With binary-encounter-Bethe (BEB) theory on G0W0 levels//ωB97X-D3(BJ), we obtain for gaseous TaF4(NHMe) (name: tetrafluoro(methylamido)tantalum) (remark: not checked against measurements) a total electron impact ionisation cross-section at 100 eV of 13.6 Å², a total electron impact ionisation cross-section at 200 eV of 12.0 Å², a total electron impact ionisation cross-section at 500 eV of 7.69 Å² and a total electron impact ionisation cross-section at 1000 eV of 4.83 Å².
With binary-encounter-Bethe (BEB) theory on G0W0 levels//ωB97X-D3(BJ), we obtain for gaseous SrCl2 (name: strontium dichloride) (remark: not checked against measurements) a total electron impact ionisation cross-section at 100 eV of 10.6 Å², a total electron impact ionisation cross-section at 200 eV of 7.78 Å², a total electron impact ionisation cross-section at 500 eV of 4.29 Å² and a total electron impact ionisation cross-section at 1000 eV of 2.53 Å².
With binary-encounter-Bethe (BEB) theory on G0W0 levels//ωB97X-D3(BJ), we obtain for gaseous TiCl4(NH3) (name: amminetetrachlorotitanium) (remark: not checked against measurements) a total electron impact ionisation cross-section at 100 eV of 19.8 Å², a total electron impact ionisation cross-section at 200 eV of 15.5 Å², a total electron impact ionisation cross-section at 500 eV of 8.95 Å² and a total electron impact ionisation cross-section at 1000 eV of 5.39 Å².
Calculations on gaseous HfCl4(OH2) (name: aquatetrachlorohafnium) with binary-encounter-Bethe (BEB) theory on G0W0 levels//ωB97X-D3(BJ) (remark: not checked against measurements) yield a total electron impact ionisation cross-section at 100 eV of 19.3 Å², a total electron impact ionisation cross-section at 200 eV of 15.1 Å², a total electron impact ionisation cross-section at 500 eV of 8.74 Å² and a total electron impact ionisation cross-section at 1000 eV of 5.26 Å².
With binary-encounter-Bethe (BEB) theory on G0W0 levels//ωB97X-D3(BJ), we obtain for gaseous SiHCl2I (name: dichloroiodosilane) (remark: not checked against measurements) a total electron impact ionisation cross-section at 100 eV of 14.2 Å², a total electron impact ionisation cross-section at 200 eV of 10.6 Å², a total electron impact ionisation cross-section at 500 eV of 5.90 Å² and a total electron impact ionisation cross-section at 1000 eV of 3.50 Å².
Calculations on gaseous MoO2EtCl (name: chloro(ethyl)dioxomolybdenum) with binary-encounter-Bethe (BEB) theory on G0W0 levels//ωB97X-D3(BJ) (remark: not checked against measurements) yield a total electron impact ionisation cross-section at 100 eV of 16.2 Å², a total electron impact ionisation cross-section at 200 eV of 13.2 Å², a total electron impact ionisation cross-section at 500 eV of 7.93 Å² and a total electron impact ionisation cross-section at 1000 eV of 4.85 Å².
Calculations on gaseous Pb(OH)2 (name: dihydroxolead) with binary-encounter-Bethe (BEB) theory on G0W0 levels//ωB97X-D3(BJ) (remark: not checked against measurements; too low, as an outer core shell is left out) yield a total electron impact ionisation cross-section at 100 eV of 8.21 Å², a total electron impact ionisation cross-section at 200 eV of 6.64 Å², a total electron impact ionisation cross-section at 500 eV of 3.96 Å² and a total electron impact ionisation cross-section at 1000 eV of 2.41 Å².
Calculations on gaseous POCl2 (name: dichlorooxophosphorus) with binary-encounter-Bethe (BEB) theory on G0W0 levels//ωB97X-D3(BJ) (remark: not checked against measurements) yield a total electron impact ionisation cross-section at 100 eV of 10.5 Å², a total electron impact ionisation cross-section at 200 eV of 8.36 Å², a total electron impact ionisation cross-section at 500 eV of 4.89 Å² and a total electron impact ionisation cross-section at 1000 eV of 2.96 Å².
Calculations on gaseous Si3Cl8 (name: octachlorotrisilane) with binary-encounter-Bethe (BEB) theory on G0W0 levels//ωB97X-D3(BJ) (remark: not checked against measurements) yield a total electron impact ionisation cross-section at 100 eV of 33.0 Å², a total electron impact ionisation cross-section at 200 eV of 25.2 Å², a total electron impact ionisation cross-section at 500 eV of 14.3 Å² and a total electron impact ionisation cross-section at 1000 eV of 8.53 Å².
Calculations on gaseous ZrCl4(OH2) (name: aquatetrachlorozirconium) with binary-encounter-Bethe (BEB) theory on G0W0 levels//ωB97X-D3(BJ) (remark: not checked against measurements) yield a total electron impact ionisation cross-section at 100 eV of 19.6 Å², a total electron impact ionisation cross-section at 200 eV of 15.3 Å², a total electron impact ionisation cross-section at 500 eV of 8.86 Å² and a total electron impact ionisation cross-section at 1000 eV of 5.34 Å².
With binary-encounter-Bethe (BEB) theory on G0W0 levels//ωB97X-D3(BJ), we obtain for gaseous CoH2Cl (name: chlorodihydridocobalt) (remark: not checked against measurements; a ground state's spin is unsure; a species has a lower, rearranged form) a total electron impact ionisation cross-section at 100 eV of 7.81 Å², a total electron impact ionisation cross-section at 200 eV of 6.88 Å², a total electron impact ionisation cross-section at 500 eV of 4.48 Å² and a total electron impact ionisation cross-section at 1000 eV of 2.85 Å².
With binary-encounter-Bethe (BEB) theory on G0W0 levels//ωB97X-D3(BJ), we obtain for gaseous TiEtCl3 (name: trichloro(ethyl)titanium) (remark: not checked against measurements) a total electron impact ionisation cross-section at 100 eV of 18.9 Å², a total electron impact ionisation cross-section at 200 eV of 14.8 Å², a total electron impact ionisation cross-section at 500 eV of 8.58 Å² and a total electron impact ionisation cross-section at 1000 eV of 5.17 Å².
With binary-encounter-Bethe (BEB) theory on G0W0 levels//ωB97X-D3(BJ), we obtain for gaseous YCl2I (name: dichloroiodoyttrium) (remark: not checked against measurements) a total electron impact ionisation cross-section at 100 eV of 15.5 Å², a total electron impact ionisation cross-section at 200 eV of 11.6 Å², a total electron impact ionisation cross-section at 500 eV of 6.54 Å² and a total electron impact ionisation cross-section at 1000 eV of 3.89 Å².
Calculations on gaseous Sn(SiMe3)Cl3 (name: trichloro(trimethylsilyl)tin) with binary-encounter-Bethe (BEB) theory on G0W0 levels//ωB97X-D3(BJ) (remark: not checked against measurements) yield a total electron impact ionisation cross-section at 100 eV of 25.4 Å², a total electron impact ionisation cross-section at 200 eV of 19.3 Å², a total electron impact ionisation cross-section at 500 eV of 11.0 Å² and a total electron impact ionisation cross-section at 1000 eV of 6.54 Å².
Calculations on gaseous IrF(CO) (name: carbonylfluoroiridium) with binary-encounter-Bethe (BEB) theory on G0W0 levels//ωB97X-D3(BJ) (remark: not checked against measurements) yield a total electron impact ionisation cross-section at 100 eV of 10.3 Å², a total electron impact ionisation cross-section at 200 eV of 8.76 Å², a total electron impact ionisation cross-section at 500 eV of 5.47 Å² and a total electron impact ionisation cross-section at 1000 eV of 3.40 Å².
With binary-encounter-Bethe (BEB) theory on G0W0 levels//ωB97X-D3(BJ), we obtain for gaseous TeOF2 (name: difluorooxotellurium) (remark: not checked against measurements) a total electron impact ionisation cross-section at 100 eV of 7.79 Å², a total electron impact ionisation cross-section at 200 eV of 6.77 Å², a total electron impact ionisation cross-section at 500 eV of 4.29 Å² and a total electron impact ionisation cross-section at 1000 eV of 2.68 Å².
With binary-encounter-Bethe (BEB) theory on G0W0 levels//ωB97X-D3(BJ), we obtain for gaseous GeO (name: germanium monoxide) (remark: not checked against measurements) a total electron impact ionisation cross-section at 100 eV of 4.93 Å², a total electron impact ionisation cross-section at 200 eV of 3.92 Å², a total electron impact ionisation cross-section at 500 eV of 2.31 Å² and a total electron impact ionisation cross-section at 1000 eV of 1.40 Å².
With binary-encounter-Bethe (BEB) theory on G0W0 levels//ωB97X-D3(BJ), we obtain for gaseous CH2FCl (name: chlorofluoromethane) (remark: not checked against measurements) a total electron impact ionisation cross-section at 100 eV of 6.84 Å², a total electron impact ionisation cross-section at 200 eV of 5.66 Å², a total electron impact ionisation cross-section at 500 eV of 3.44 Å² and a total electron impact ionisation cross-section at 1000 eV of 2.11 Å².
Calculations on gaseous GeH3(OiPr) (name: isopropoxygermane) with binary-encounter-Bethe (BEB) theory on G0W0 levels//ωB97X-D3(BJ) (remark: not checked against measurements) yield a total electron impact ionisation cross-section at 100 eV of 14.5 Å², a total electron impact ionisation cross-section at 200 eV of 11.4 Å², a total electron impact ionisation cross-section at 500 eV of 6.67 Å² and a total electron impact ionisation cross-section at 1000 eV of 4.03 Å².
With binary-encounter-Bethe (BEB) theory on G0W0 levels//ωB97X-D3(BJ), we obtain for gaseous SiCl2(NH2)2 (name: diaminodichlorosilane) (remark: not checked against measurements) a total electron impact ionisation cross-section at 100 eV of 14.5 Å², a total electron impact ionisation cross-section at 200 eV of 11.4 Å², a total electron impact ionisation cross-section at 500 eV of 6.57 Å² and a total electron impact ionisation cross-section at 1000 eV of 3.95 Å².
With binary-encounter-Bethe (BEB) theory on G0W0 levels//ωB97X-D3(BJ), we obtain for gaseous SF2Cl (name: chlorodifluorosulfur) (remark: not checked against measurements) a total electron impact ionisation cross-section at 100 eV of 8.70 Å², a total electron impact ionisation cross-section at 200 eV of 7.29 Å², a total electron impact ionisation cross-section at 500 eV of 4.49 Å² and a total electron impact ionisation cross-section at 1000 eV of 2.77 Å².
Calculations on gaseous Si(GeH3)Cl3 (name: trichloro(germyl)silane) with binary-encounter-Bethe (BEB) theory on G0W0 levels//ωB97X-D3(BJ) (remark: not checked against measurements) yield a total electron impact ionisation cross-section at 100 eV of 16.5 Å², a total electron impact ionisation cross-section at 200 eV of 12.5 Å², a total electron impact ionisation cross-section at 500 eV of 7.01 Å² and a total electron impact ionisation cross-section at 1000 eV of 4.17 Å².
Calculations on gaseous MoO2Cl2(NHMe2) (name: dichloro(dimethylamine)dioxomolybdenum) with binary-encounter-Bethe (BEB) theory on G0W0 levels//ωB97X-D3(BJ) (remark: not checked against measurements) yield a total electron impact ionisation cross-section at 100 eV of 22.2 Å², a total electron impact ionisation cross-section at 200 eV of 18.0 Å², a total electron impact ionisation cross-section at 500 eV of 10.7 Å² and a total electron impact ionisation cross-section at 1000 eV of 6.52 Å².
Calculations on gaseous Ta(CH2SiMe3)Cl4 (name: tetrachloro(trimethylsilylmethyl)tantalum) with binary-encounter-Bethe (BEB) theory on Hartree-Fock orbitals with an ωB97M-V threshold (remark: not checked against measurements) yield a total electron impact ionisation cross-section at 100 eV of 28.5 Å², a total electron impact ionisation cross-section at 200 eV of 22.3 Å², a total electron impact ionisation cross-section at 500 eV of 12.9 Å² and a total electron impact ionisation cross-section at 1000 eV of 7.79 Å².
Calculations on gaseous CF2ClI (name: chlorodifluoroiodomethane) with binary-encounter-Bethe (BEB) theory on G0W0 levels//ωB97X-D3(BJ) (remark: not checked against measurements) yield a total electron impact ionisation cross-section at 100 eV of 11.5 Å², a total electron impact ionisation cross-section at 200 eV of 9.35 Å², a total electron impact ionisation cross-section at 500 eV of 5.61 Å² and a total electron impact ionisation cross-section at 1000 eV of 3.44 Å².
Calculations on gaseous AlMe2(OCH2CF3) (name: dimethyl(2,2,2-trifluoroethoxo)aluminium) with binary-encounter-Bethe (BEB) theory on G0W0 levels//ωB97X-D3(BJ) (remark: not checked against measurements) yield a total electron impact ionisation cross-section at 100 eV of 17.9 Å², a total electron impact ionisation cross-section at 200 eV of 15.0 Å², a total electron impact ionisation cross-section at 500 eV of 9.20 Å² and a total electron impact ionisation cross-section at 1000 eV of 5.69 Å².
With binary-encounter-Bethe (BEB) theory on G0W0 levels//ωB97X-D3(BJ), we obtain for gaseous GaCl2(NH2) (name: amidodichlorogallium) (remark: not checked against measurements) a total electron impact ionisation cross-section at 100 eV of 11.5 Å², a total electron impact ionisation cross-section at 200 eV of 9.36 Å², a total electron impact ionisation cross-section at 500 eV of 5.74 Å² and a total electron impact ionisation cross-section at 1000 eV of 3.58 Å².